{"formula": "HfCl3", "sg": "P63/mcm", "xc": "rev-vdW-DF2", "energy relative to the P-31m phase [meV atom⁻¹]": -50.52}